First-principles data

a mean-field microkinetic model on RPBE//rev-vdW-DF2 (worse than guessing on published processes) predicts that thermal ALD of molybdenum films on Mo(110) from Mo(C6H6)(CO)3, with O2 as the second reactant (doses: 10 Pa for 2 s then 100 Pa for 10 s, with 5 s purges) (remark: this model missed its lab check; the model has no sink for the precursor's carbon, so any that stays limits growth; saturation is unsure, as dense layers rebuild the surface; no growth of Mo, with solid Mo4O11 favoured; that may be false, as this functional puts deposition too far uphill; the lack of growth may be false, as a ligand can't leave in the model) has a net Mo growth per cycle at 100 °C of 0.00 atoms/nm².